First-principles data

crystal, case, theory, center-to-ligand d_min(Mg–C) [Å], longest center-to-ligand Mg–C distance [Å], angle subtended at Mg by C and the cyclopentadienyl ring centre [degrees]
gaseous MgCp(vinyl), name: (cyclopentadienyl)(vinyl)magnesium, ωB97X-D3(BJ), 2.066, 2.316, 178